DFT results

According to RPBE, the Si vacancy on Si-terminated A15 Mo3Si(110) (ideal cut, lowest-energy termination) (remark: not checked against measurements; uses lower magnetic states in which it wasn't relaxed) has an effective formation energy E_f,eff at T = 300 °C, referenced to the stoichiometric bulk of 1.65 eV.
At the DFT-HSE06 level, the Fe–H complex (Feᵢ–Hᵢ) in Si (silicon) (charge +1, spin 1, about Cs symmetry, nucleus: Si with 4 Si at 2.35 to 2.38 Å and 1 Fe at 2.83 Å, 2.83 Å from the atom with the most spin, mean of 2 alike) (remark: the isotropic part lacks core polarization) shows a ²⁹Si principal hyperfine coupling constant (smallest in magnitude) of -7.28 MHz, a median-magnitude eigenvalue of A(²⁹Si) of -8.39 MHz and a largest-magnitude principal component of A(²⁹Si) of -10.0 MHz.
According to rev-vdW-DF2, a substitutional Ta impurity at a lattice site 3.8 Å beneath the (100) surface of Ir (remark: this method missed its lab check on pure metals; the real surface reconstructs, unlike this one) has an energy to replace one iridium atom with tantalum using the elemental solids as reservoirs of -1.91 eV.
According to r2SCAN + T-matrix and Boltzmann transport, Au on C's site in C [Fd-3m] (neutral, 3 unpaired electrons, 1e20 defects/cm³) (remark: this method missed its lab check; leaves out scattering by the defect's spin or reorientation) has a phonon heat conductivity at a temperature of 200 K of 485 W m⁻¹ K⁻¹, a phonon heat conductivity at a temperature of 400 K of 444 W m⁻¹ K⁻¹ and a phonon heat conductivity at a temperature of 600 K of 403 W m⁻¹ K⁻¹.
At the PBEsol ΔSCF on r2SCAN geometries level, the Li–Si complex (Li_Zn–Si_Ga) in monoclinic InGaZnO₄ (IGZO) [#10] (Ga and Zn ordered in rows, charge 0, atom: O with 1 Si at 1.64 Å, 1 Ga at 1.95 Å and 1 Li at 2.19 Å, 1.6 Å from the defect) (remark: such values missed their lab check) shows an O 1s BE shift referenced to the same crystallographic site in the pristine host of 0.30 eV and an O 1s binding energy minus its site-averaged value in the defect-free lattice of 0.57 eV.
At the DD-PBE0 on HSE06 geometries level, Hf-site Al in monoclinic hafnia (charge 0, spin 1/2, about C1 symmetry) (remark: a lower, rearranged state exists) shows a summed spin population Σρ(Al) of -0.01 electrons, a summed spin population Σρ(Hf) of -0.02 electrons and a summed spin population Σρ(O) of 1.03 electrons.
According to PBE0-D3(BJ)//ωB97X-D3(BJ), the appearance of Br⁺ from gaseous NFBr under electron impact (co-products: NF + 2 e⁻) (remark: not checked against measurements) has a thermodynamic threshold energy at 0 K of 13.29 eV.
According to r2SCAN+rVV10, the reaction [C2H3O2]* + Hf(MeCp)2Me(OMe) → Me* + [C2H3O2]Hf(MeCp)2(OMe) (Hf(MeCp)2Me(OMe) = methoxo(methyl)bis(methylcyclopentadienyl)hafnium) at a full inhibitor layer of acetic acid (bound by AcOH + OH* → C2H3O2* + H2O; 3.4 per nm²) on amorphous SiO₂ surface bearing 4.1 OH groups per nm² (1.45 nm² cell) (remark: not checked against measurements; one patch of a glass that a learned potential made; the slab has a lower form) has a reaction energy before product desorption, relative to the separated reactants of -1.55 eV.
At the DFT-r2SCAN level, an O atom (bonded to 1 In, 1 Ga and 1 Zn; 3.62 Å from the defect) at an O vacancy holding one H (charge -1; as H on metal; the missing O was bonded to 3 Ga and 1 Zn; nearest metals Ga at 2.0 Å, Ga at 2.2 Å, Ga at 2.4 Å, Zn at 2.4 Å and Ga at 3.0 Å) in amorphous In-Ga-Zn oxide (In:Ga:Zn = 1:3:2) (remark: not checked against measurements; a learned potential made the glass; it may ionize in a larger cell; metals trap two of the electrons, and in HSE06 such forms are almost never as stable as charge +1; includes a lasting rearrangement of the glass; without the cell's charged background, about 0.2 eV higher per unit of positive charge; with the core hole its sign may differ) shows an O 1s binding energy shift in the initial-state approximation, relative to the O mean in the pristine film of -0.55 eV and an O 1s binding energy shift in the initial-state approximation, relative to the same atom without the defect of 0.02 eV.
According to PBE0-D3(BJ)//ωB97X-D3(BJ), the gas-phase dissociative ionization e⁻ + Ru(C4H6)(CO) → Ru(CO) + 1,3-C4H6⁺ + 2 e⁻ (ligand: butadiene) (remark: not checked against measurements) has a thermodynamic threshold energy at 0 K of 11.26 eV.
According to r2SCAN+rVV10, the reaction Mg(HCOO)2* + 2 H* (on O) → Mg vacancy holding 2 H + Mg(HCOO)2(g) at a top Mg atom (originally bonded to 5 O) on adsorbate-free MgO(100) (1.41 nm² cell) (remark: not checked against measurements; a state may be metastable) has an energy cost of releasing the etch product from the surface into the gas phase of 3.16 eV.
At the r2SCAN+rVV10//rev-vdW-DF2 level, BH(ads) on Mo(111) (1.2 nm² cell) shows an E_form per adsorbate (mean, 20.0 nm⁻², reference states BH₃(g), H₂(g)) of -1.86 eV and an E_form per adsorbate (mean, 22.5 nm⁻², reference states BH₃(g), H₂(g)) of -1.74 eV.
According to DFT-PBEsol, the step edge parallel to [001] between (110) terraces of cubic Cu (copper) [#225] (unreconstructed, one layer high, from the vicinal (210) surface with terraces 3.8 Å wide, for the Cu atom with 9 neighbours within 3.03 Å) has a z − z_bulk (z along the outward normal of the vicinal surface) of -0.01 Å, a mean bond strain with respect to the bulk crystal of -0.8 % and an εd − EF (occupied states only) of -2.57 eV.
At the DFT-r2SCAN level, W migration by the vacancy mechanism in WSi2 [I4/mmm] (self-diffusion) (remark: a structure wasn't relaxed in its final electronic state) shows a defect-induced volume change upon relaxation, lowest-energy state of -2.7 Å3 and a transition-state relaxation volume of 8.6 Å3.
At the DFT-PBEsol level, perovskite-structured SrTiO₃ ((001) film at +3% biaxial strain, space group Ima2, pseudocubic axes a ≤ b) (remark: not checked against measurements; omits the quantum motion that keeps real SrTiO3 non-polar) shows an average Ti polar off-centering along a of 0.150 Å, a mean Ti polar displacement ⟨ub⟩ of 0.150 Å and a site-averaged Ti polar displacement δc of 0.000 Å.
According to scalar-relativistic CCSD(T), an isolated pair of neutral S and Cl atoms (lowest electronic state found, classical scattering by the repulsive part of the potential, by centre-of-mass energy) (remark: not checked against measurements) has a momentum-transfer cross section at 100 eV of 3.26 Å², a momentum-transfer cross section at 300 eV of 1.85 Å², a momentum-transfer cross section at 1000 eV of 0.800 Å² and a momentum-transfer cross section at 3000 eV of 0.342 Å².
According to r2SCAN+rVV10, P42/nmc tetragonal HfO₂, Al on 6.25% of cation sites, compensating O vacancies on 1.56% of O sites (clamped to the polar phase's (111) plane at -1% biaxial strain, in its own lowest orientation, one quasi-random Hf30Al2O63 cell) (remark: not checked against measurements; the tetragonal cell is distorted, and is tetragonal only on average) has a computed band gap (counting any defect levels) of 4.69 eV.
At the ωB97M-V//ωB97X-D3(BJ) level, the gas-phase dissociation YMe2(OH)⁺ → YMe2 + OH⁺ (remark: not checked against measurements) shows a 0 K dissociation energy of 10.71 eV.
According to DFT-HSE06, missing O atom with 2 F atoms added, near the boundary of amorphous HfO₂ on amorphous In₃GaZn₂O₈ (0.1 Å into the amorphous HfO2 from interface 1) (remark: one site in one model; not checked against measurements) has a total binding energy with respect to 2 isolated F atoms (positive = stable), with the charge state held at 0 of 10.99 eV.
According to scalar-relativistic LDA, a single gas-phase pair of neutral Ar and Sn atoms (lowest electronic state found, relative to the separate atoms) (remark: not checked against measurements) has an interatomic potential energy U(r) at r = 0.6 Å of 951.1 eV, an interatomic potential energy U(r) at r = 0.7 Å of 562.6 eV, an interatomic potential energy U(r) at r = 0.8 Å of 343.9 eV, an interatomic potential energy U(r) at r = 0.9 Å of 220.8 eV, an interatomic potential energy U(r) at r = 1 Å of 147.4 eV and an interatomic potential energy U(r) at r = 1.1 Å of 100.7 eV.
According to B3LYP-D4/C-PCM, the second transition state in the aqueous cleavage of the Si-N bond of Si(NHSiH3)2(OH)-NHSiH3 (a cluster model of silicon nitride) by H3PO4 with H3O⁺ (3 further explicit waters, etchant at 1 mol/L, its parts already together, associative path; at this point: H transfer) has an interatomic distance r(Si-N) for the bond to the departing group of 2.001 Å and an absolute value of the imaginary frequency of 893 cm-1.
According to ωB97X-D3(BJ), gaseous dmae⁻ (singlet, anion of: 2-dimethylaminoethoxyl radical) has a minimum C-H bond length of 1.104 Å, a longest C-H bond of 1.140 Å, a minimum C-N bond length of 1.444 Å, a longest C-N bond of 1.466 Å, a C–C bond length of 1.554 Å and a r(C–O) of 1.346 Å.
According to rev-vdW-DF2//r2SCAN+rVV10, the reaction [C5H7O2]* + MoO2Cl2 → Cl* + [C5H7O2]MoO2Cl* at a full inhibitor layer of acetylacetone (enol) (bound by Hacac + OH* → C5H7O2* + H2O; 3.0 per nm²), less one molecule per cell, on monoclinic ZrO₂(-111), hydroxylated (4.5 bridging OH per nm²) (1.33 nm² cell) (remark: not checked against measurements; the reference layer relaxed to a lower form) has a transition-state energy relative to the separated reactants of 0.02 eV, an activation barrier from the adsorbed state of 1.10 eV and a reaction energy before product desorption, relative to the separated reactants of -0.33 eV.
According to scalar-relativistic ωB97M-V, a single gas-phase pair of neutral Li and Ru atoms (lowest electronic state found, relative to the separate atoms) (remark: not checked against measurements) has an interatomic potential energy U(r) at r = 0.8 Å of 60.92 eV, an interatomic potential energy U(r) at r = 0.9 Å of 37.00 eV, an interatomic potential energy U(r) at r = 1 Å of 22.30 eV, an interatomic potential energy U(r) at r = 1.1 Å of 13.39 eV, an interatomic potential energy U(r) at r = 1.2 Å of 8.071 eV and an interatomic potential energy U(r) at r = 1.3 Å of 4.942 eV.
At the transition-state theory on rev-vdW-DF2//r2SCAN+rVV10 level, the reaction Ge-H* + HfCl4 → Ge-Cl* + HfHCl3 (ligand's swap with surface hydrogen) on H-passivated Ge(100)-(2×1), each dimer atom bonded to one H (1.28 nm² cell) (remark: not checked against measurements; the products lie above the transition state) shows a log10 of the rate constant in s⁻¹ from the adsorbed state at 300 °C of 2.7 and a log10 of the rate constant in s⁻¹ from the adsorbed state at 400 °C of 4.2.
At the optB86b-vdW on r2SCAN geometries level, vacancy-mediated migration of Ni in cubic Ta (tantalum metal) [#229] (on Ta's site, paired with a vacancy of Ta) (remark: not checked against measurements) shows a 3D migration barrier of 1.32 eV, a highest transition-state energy among the impurity hops, referenced to the ground-state impurity–vacancy complex of 1.32 eV and an impurity–vacancy binding energy (positive if attractive) of 0.39 eV.
At the r2SCAN+rVV10 level, the (010) surface of β-Ga₂O₃, hydroxylated with 5.8 terminal and 5.8 bridging OH groups per nm², following adsorption of 1.5 HF per nm² (1.37 nm² cell) shows a number of broken back bonds per cell of 0.0.
At the DFT-HSE06 level, the O–O complex (Oᵢ–Oᵢ) in β-silicon nitride (charge -1, spin 1/2, about C1 symmetry, nucleus: Si with 4 N at 1.72 to 1.75 Å, 2.65 Å from the atom with the most spin) (remark: the isotropic part lacks core polarization) shows a ²⁹Si isotropic hyperfine coupling constant of -54.4 MHz and a ²⁹Si anisotropic HFCC A_aniso (A∥ = A_iso + 2A_aniso) of -4.79 MHz.
According to r2SCAN+rVV10//rev-vdW-DF2, dissociation of H from adsorbed AlH₂(N(CH₃)₃), leaving AlH(N(CH₃)₃)* with H* also adsorbed, on the Al/Co-terminated (110) facet of CoAl (remark: this method puts whole depositions too far uphill; the slab's lower magnetic state isn't used) has a reaction energy for separately adsorbed reactants and products of -0.39 eV.
At the HSE06 on r2SCAN geometries level, antimony replacing gallium at the prismatic stacking fault on the (11-20) plane in hexagonal GaN (gallium(III) nitride) [#186] (with a shift of 1/2[1-101], charge 0) (remark: not checked against measurements) shows a segregation energy at the site closest to the fault plane (negative = bound) of -1.555 eV.
At the PBEsol (partly with r2SCAN force constants) + T-matrix and Boltzmann transport level, C on Ge's site in zinc-blende GeSi [F-43m] (ordered model, neutral, 1e20 defects/cm³) (remark: the same calculation in r2SCAN missed its lab check; the real, disordered material conducts heat much less well) shows a drop in κ_lat at T = 300 K of 40 % and an increase in thermal resistivity at 300 K of 6.1 m K/kW.
According to PBEsol (partly with r2SCAN force constants) + T-matrix and Boltzmann transport, Si-site As in 4H-silicon carbide [#186] (4H polytype, quasi-cubic (k) Si site, charge +1, no free-carrier scattering, 1e20 defects/cm³) (remark: the same calculation in r2SCAN missed its lab check on dopants that give free carriers; the defect's scattering is probably a little low) has a mode-averaged phonon-defect scattering rate at ν = 2 THz of 0.27 ns⁻¹, a mode-averaged phonon-defect scattering rate at ν = 3 THz of 1.7 ns⁻¹, a mode-averaged phonon-defect scattering rate at ν = 4 THz of 7.7 ns⁻¹, a mode-averaged phonon-defect scattering rate at ν = 6 THz of 140 ns⁻¹, a mode-averaged phonon-defect scattering rate at ν = 8 THz of 91 ns⁻¹ and a mode-averaged phonon-defect scattering rate at ν = 12 THz of 48 ns⁻¹.